Simulation summary

Task: estimate the transition-state theory on optB88-vdW//r2SCAN+rVV10 (no better than guessing on published processes) result for the initial uptake of bis(ethylcyclopentadienyl)ruthenium after the inhibitor (dimethylamino)trimethylsilane (100 Pa; a layer with a one-molecule gap in each cell wherever it stays) on bare Ru(0001) as against amorphous HfO2 with 6.7 × 10¹⁴ OH/cm² (gas-phase precursor at a pressure of 10 Pa) (remark: r2SCAN+rVV10 missed its lab check on sticking probabilities; first steps on ideal surfaces, not a film's selectivity; one patch of a glass that a learned potential made; this approach missed its lab check on selectivity; uptake on HfO2 is rough; uptake on Ru(0001) may be too high).
Answer: log10 of the uptake rate ratio of Ru(0001) to HfO2 at 250 °C 16.3